Calculated properties

Q: What does ωB97M(2) with measured sublimation enthalpies give for the reaction Mo((CH3)3CN)2(N(CH3)2)2(g) + 8 CH3OH(g) → Mo(s) + 2 HN(CH3)2(g) + 8 HCHO(g) + N2(g) + 8 CH4(g) (remark: the same calculation in ωB97M-V missed its lab check)?
A: The enthalpy of reaction at 298 K is 2.21 eV.

Q: What does ωB97M(2) with measured sublimation enthalpies give for the reaction Ru(PhEt)(chd)(g) + 2 H2(g) → Ru(s) + C6H6(g) + 4 C2H4(g) (PhEt: ethylbenzene, chd: 1,3-cyclohexadiene) (remark: the same calculation in ωB97M-V missed its lab check)?
A: The enthalpy of reaction at 298 K is 1.54 eV.